Simulation summary

Within DFT-r2SCAN, La4SiO8 [Pnma] is found to have a mean La on-site force constant of 208 N/m, a mean Si on-site force constant of 671 N/m and a mean O on-site force constant of 183 N/m.

Within DFT-r2SCAN, Zn(AsF$_6$)F [Imma] is found to have a F$_{vib}$ including zero-point energy at 50 K of 60 meV per atom, a F$_{vib}$ including zero-point energy at 100 K of 57 meV per atom, a F$_{vib}$ including zero-point energy at 200 K of 44 meV per atom, a F$_{vib}$ including zero-point energy at 298 K of 22 meV per atom, a F$_{vib}$ including zero-point energy at 600 K of -80 meV per atom and a F$_{vib}$ including zero-point energy at 1000 K of -271 meV per atom.

When Sr3SiO5 (P4/ncc) is measured, the refractive index is 1.785 (at 589 nm, least principal value). Sr3SiO5 [I4/mcm] was studied in DFT-r2SCAN, where its optical dielectric constant equals 3.26, its ionic part of the relative permittivity equals 15.6, its refractive index equals 1.81, its refractive index anisotropy (Δn) equals 0.002, its optical reflectivity at photon energies below E$_g$ equals 0.083 and its optical polarizability equals 13.1 Å³ per formula unit.

Within r²SCAN and r²SCAN+rVV10, ordered Mg$_{0.5}$Zn$_{0.5}$Se [P$\bar{4}$m2] (remark: signs depend on the cell's orientation) is found to have a linear electro-optic coefficient r$_{13}$ of 1.38 pm/V and a linear electro-optic coefficient r$_{51}$ of 1.14 pm/V.

Sr$_2$Mn$_3$(HPO$_4$)$_2$(PO$_4$)$_2$ [P2$_1$/c] (at 300 kelvin) was studied in r²SCAN+U, where its percentage ratio of third-order to harmonic forces under classical thermal sampling equals 14, its percentage of the inverse lifetime of heat-carrying phonons due to four-phonon collisions equals 18 and its coherence contribution to lattice thermal conductivity in percent equals 51.

Holes in MgAlO(PO$_4$) [P2$_1$/c] was studied in r²SCAN + SOC (remark: The holes are so heavy that they may hop rather than move in bands, which the calculation assumes), where its Seebeck coefficient at 300 K and a carrier concentration of 1e+18 cm⁻³ equals 737 uV/K, its Seebeck coefficient at 300 K and a carrier concentration of 1e+19 cm⁻³ equals 538 uV/K, its Seebeck coefficient at 300 K and a carrier concentration of 1e+20 cm⁻³ equals 340 uV/K and its Seebeck coefficient at 300 K and a carrier concentration of 1e+21 cm⁻³ equals 146 uV/K.

Within HSE06 + SOC, electron carriers in wurtzite GaP [P6$_3$mc] is found to have a Seebeck coefficient at 300 K and a carrier concentration of 1e+18 cm⁻³ of -605 uV/K, a Seebeck coefficient at 300 K and a carrier concentration of 1e+19 cm⁻³ of -409 uV/K, a Seebeck coefficient at 300 K and a carrier concentration of 1e+20 cm⁻³ of -225 uV/K and a Seebeck coefficient at 300 K and a carrier concentration of 1e+21 cm⁻³ of -72 uV/K.

Within DFT-r2SCAN, YWN$_3$ [Pm] (at 300 kelvin) is found to have a phonon frequency below which 50% of the heat is carried for a grain size of 100 nm of 97 cm⁻¹ and a phonon frequency below which 90% of the heat is carried for a grain size of 100 nm of 251 cm⁻¹.